Task: estimate the GGA-PBEsol result for Ga₂In₂P₃As in Pm.
Answer: harmonic average of the effective mass of holes over crystal directions 0.139 mₑ

Q: What does WC give for In2ScAlN4 in Cm (-1% uniaxial strain along [100])?
A: The harmonic average of the effective mass of holes over crystal directions is 1.264 mₑ, the elastic strain energy is 0.693 meV per atom and the applied uniaxial stress (σ > 0 for tension) is -1.610 GPa.

Q: What does r2SCAN+D3(BJ) give for InSbSe₃ in R3m (+1.5% biaxial strain parallel to (0001))?
A: The harmonic average of the effective mass of holes over crystal directions is 0.519 mₑ, the elastic strain energy is 3.737 meV per atom and the direction-averaged in-plane stress σ_ip (positive for tension) is 1.496 GPa.

Task: estimate the optB88-vdW result for Rb₅Cl₃Br₂ in Immm (remark: doubtful).
Answer: harmonic average of the effective mass of holes over crystal directions 1.984 mₑ

Q: What does LDA give for MgCl₂ (magnesium chloride) in P4₂/mnm?
A: The harmonic average of the effective mass of holes over crystal directions is 1.422 mₑ.

Q: What does PBE+D3 give for RbKBrI in P4/mmm (+3.6% biaxial strain in the (001) plane)?
A: The harmonic average of the effective mass of holes over crystal directions is 1.604 mₑ.

Q: What does revPBE give for Ba₂ScTaO₆ (barium scandium tantalum oxide) in P4/mmm (remark: doubtful)?
A: The harmonic average of the effective mass of holes over crystal directions is 1.624 mₑ.

Task: estimate the GGA-PBEsol result for valentinite (Sb₂O₃) (+1% biaxial strain in (010), no Poisson relaxation).
Answer: harmonic average of the effective mass of holes over crystal directions 0.855 mₑ, elastic strain energy 0.688 meV per atom and direction-averaged in-plane stress σ_ip (positive for tension) 0.745 GPa